RPBE//rev-vdW-DF2 gives the surface reaction (CH3)2NNH2(ads) → N(CH3)2(ads) + NH2(ads) on CO-covered Ru(0001) (9.8 CO per nm²) (lateral cell area: 1.02 nm²) (remark: the layer rearranges into a higher form than its reference, and a lower one may exist; any barrier to entering the layer is left out) an E_TS relative to the gas-phase reactant of 2.01 eV.
r2SCAN+rVV10//rev-vdW-DF2 gives the reaction NiCp(NO)* → Ni(cyclo[CCHCHCHCH])(NO)* + H* on Al-terminated NiAl(100) (remark: the same calculation in rev-vdW-DF2 missed its lab check; it probably has a faster way to split) an E_TS relative to the gas-phase reactant of -2.74 eV.
optB88-vdW//rev-vdW-DF2 predicts that the reaction CH3CH2I* → CH2CH2I* + H* on Mo(110) precovered with 2.3 (Cp) per nm² (1.75 nm² cell) (remark: the same calculation in rev-vdW-DF2 missed its lab check on clean surfaces' barriers; any barrier to entering the layer is left out; the saddle is mainly another motion than the bond's breaking; further bonds break past the saddle; the top lies below the separated reactants or products) has an E_TS relative to the gas-phase reactant of -1.25 eV.
optB88-vdW//rev-vdW-DF2 gives the formation of 2 O* from surface-bound O2 on the (211) facet of Ir with 1.6 Cp rings per nm² already adsorbed (lateral cell area: 1.82 nm²) (remark: the same calculation in rev-vdW-DF2 missed its lab check on clean surfaces' barriers; any barrier to entering the layer is left out) an E_TS relative to the gas-phase reactant of -2.64 eV.
RPBE//rev-vdW-DF2 gives the reaction Rh(acac)(cod)* → Rh(cod)* + acac* on Rh(211) precovered with 5.6 CH3 per nm² (1.78 nm² cell, acac: acetylacetonate, cod: 1,5-cyclooctadiene) (remark: the barrier may be too high, as the path starts above the reactants' lowest state; DFT didn't follow the whole path; the top lies below the separated reactants or products) an E_TS relative to the gas-phase reactant of 3.23 eV.
optB88-vdW//rev-vdW-DF2 predicts that SiH2I2* → SiHI2* + H* on Si-terminated RhSi(011) (MnP type, b < a < c) with 10.1 F nm⁻² preadsorbed (lateral cell area: 1.58 nm²) (remark: the same calculation in rev-vdW-DF2 missed its lab check on clean surfaces' barriers; the layer has a lower arrangement that the search missed; the barrier may be too high, as the path starts above the reactants' lowest state; the surface itself rearranges; counts from the reactant's rearranged layer; the top may be too high, as its layer is in a higher form than the reactant's; may include a further rebuilding of the surface) has an E_TS relative to the gas-phase reactant of 0.64 eV.
optB88-vdW//rev-vdW-DF2 predicts that the reaction Cu(iPr-amd)* → Cu(CH3CH(CH2)NC(CH3)NCH(CH3)CH3)* + H* on Al-terminated θ-CuAl2(001) precovered with 5.5 C2H5 per nm² (1.83 nm² cell, iPr-amd: N,N'-diisopropylacetamidinate) (remark: the same calculation in rev-vdW-DF2 missed its lab check on clean surfaces' barriers; the surface itself rearranges; the layer rearranges into a higher form than its reference, and a lower one may exist) has an E_TS relative to the gas-phase reactant of -0.51 eV and a TS energy shift, covered minus clean surface, gas-referenced of 2.41 eV.
RPBE//rev-vdW-DF2 predicts that Ta(CH3)3Cl2(ads) → Ta(CH3)3Cl(ads) + Cl(ads) on Si-terminated TaSi2(10-12), CH3-precovered at 6.5 nm⁻² (lateral cell area: 1.53 nm²) (remark: the saddle has no imaginary mode on a rigid slab; the surface itself rearranges; the layer rearranges into a higher form than its reference, and a lower one may exist) has an E_TS relative to the gas-phase reactant of 4.50 eV.
rev-vdW-DF2 predicts that the reaction TiCpCl3* → TiCl3* + (Cp)* on Al-terminated γ-TiAl(110) precovered with 6.6 H per nm² (lateral cell area: 1.37 nm²) (remark: this method missed its lab check on clean surfaces' barriers; counts from the reactant's rearranged layer; the top may be too high, as its layer is in a higher form than the reactant's; DFT didn't follow the whole path) has an E_TS relative to the gas-phase reactant of -0.78 eV.
RPBE//rev-vdW-DF2 predicts that the reaction Al(EtCp)Cl2* → AlCl2* + (EtCp)* on Al/Ru-terminated RuAl(110) has an E_TS relative to the gas-phase reactant of -0.86 eV.
RPBE//rev-vdW-DF2 gives SiHCl3* dissociation to SiHCl2* + Cl* over F-precovered (13.2 nm⁻²), Si-terminated C54-TiSi2(111) (lateral cell area: 1.36 nm²) (remark: the surface itself rearranges; counts from the reactant's rearranged layer; the search may have missed a lower arrangement of the layer; may include a further rebuilding of the surface; the layer is metastable; further bonds break past the saddle) an E_TS relative to the gas-phase reactant of 3.42 eV and a TS energy shift, covered minus clean surface, gas-referenced of 2.21 eV.